Calculated properties

r2SCAN meta-GGA predicts that Lu2VMnC3 in Cm, monoclinic has a volume of 13.1 A^3/atom.
r2SCAN meta-GGA predicts that Cu5Si3 in C2/m, monoclinic has a magnetic moment of 0.00 μB per atom.
a learned potential predicts that MgHg7Te8 in F-43m, cubic (pair: Hg Mg) has a lowest energy to swap two atoms with a machine-learned force field (MLFF-optimized cells, not reoptimized by DFT) of -0.03 eV and a lowest alternative site-ordering energy with the crystal as zero, by MLIP on cells optimised with the MLIP and not DFT (smallest cells, or any cell when clearly below zero) of -3 meV/atom.
r²SCAN+rVV10 gives MnScTi4Se12 in P-31m, trigonal (remark: the magnetic order is undecided) a max. atomic moment of 3.21 Bohr magnetons, a saturation magnetic polarisation J_s of 0.00 T, a modulus of the electron spin polarization P(E_F) of 0.00 % and a min(E_non-FM) − E_FM of -1 meV per magnetic atom.
r2SCAN meta-GGA predicts that KBa2Nb2MoO9 in Cmcm, orthorhombic has a heat of formation of -2.89 eV atom⁻¹.
r²SCAN+rVV10 predicts that Cu5O4F in P21/m, monoclinic has a ρ_calc of 5.46 g/cc, an E_hull (compound itself excluded from the hull) of 52 meV/atom, an energy of cohesion of 4.16 eV atom⁻¹ and a density of states at the Fermi energy of 0.09 per eV per atom.
r²SCAN+U predicts that NiAs-type MnO in P63/mmc has a heat of formation of -1.87 eV atom⁻¹. In the lab, MnO (cubic, Fm-3m) shows a formation enthalpy of -385.1 kJ/mol, or -1.996 eV/atom (298 K).
r2SCAN meta-GGA gives KBa5Ni6O18 in P-62m, hexagonal a shear modulus G of 28 GPa and an E-modulus of 76 GPa.
r2SCAN meta-GGA predicts that ZrMo2O5 in P1, triclinic has a heat of formation of -2.48 eV atom⁻¹.
r²SCAN+rVV10 predicts that PdGeSb2S6 in C2/m, monoclinic has a heat of formation of -0.33 eV atom⁻¹.
r2SCAN meta-GGA predicts that Ta3Fe2Si in C2/m has a heat of formation of -0.34 eV atom⁻¹.
r2SCAN meta-GGA gives GdCu2InCr8S16 in R3m, rhombohedral a max. atomic moment of 6.98 Bohr magnetons, a saturation magnetic polarisation J_s of 0.00 T and a min(E_non-FM) − E_FM of -1.4 meV per magnetic atom.
r²SCAN+rVV10 gives the (001) surface of BaCaAu2As2 in Pnnm a surface energy σ of 0.83 J m⁻².
HSE06 hybrid DFT gives Cs2NiFeO4 in P2221, orthorhombic a heat of formation of -1.46 eV atom⁻¹.
r2SCAN meta-GGA predicts that GeN in Pnnm, orthorhombic has a ρ_calc of 4.88 g/cc and an energy of cohesion of 4.37 eV atom⁻¹.
PBEsol+DMFT at 600 K with a fixed double counting predicts that LiCa6Ni3O12 in R32, rhombohedral (double counting: fixed, kelvin: 600) has a relative DMFT spectral weight of the magnetic ions at the poorer gap edge (taken as 0 for no gap or a gap set by a wide band) of 14 %.
r2SCAN meta-GGA predicts that TcAs4 in Cc, monoclinic has a volume of 19.4 A^3/atom.
r2SCAN meta-GGA predicts that molybdenum dinitride in P63/mmc, hexagonal has a heat of formation of -0.42 eV atom⁻¹.
PBEsol+DMFT at 600 K with U = 6.5 eV predicts that ZnNiRuO4 in P4122, tetragonal (u: 6.5, double counting: following, bands: pbesol, kelvin: 600) has a relative DMFT spectral weight of the magnetic ions at the poorer gap edge (taken as 0 for no gap or a gap set by a wide band) of 0.00 %.
r2SCAN meta-GGA predicts that GaTa3N6 in P1 has a ρ_calc of 9.28 g/cc, an E_hull (compound itself excluded from the hull) of 66 meV/atom and an energy of cohesion of 6.63 eV atom⁻¹.
r²SCAN+rVV10 gives BiInO2 in P63/mmc, hexagonal a volume of 16.6 A^3/atom.
HSE06 hybrid DFT gives K18BiP5 in P-6m2, hexagonal a calculated smallest direct gap of 0.74 eV.
r²SCAN+U+rVV10 gives TiW2O7 in P-1, triclinic a calculated bandgap of 0.88 eV.
r²SCAN+D4 gives As2TeSe2 in P21/c, monoclinic a volume of 28.1 A^3/atom.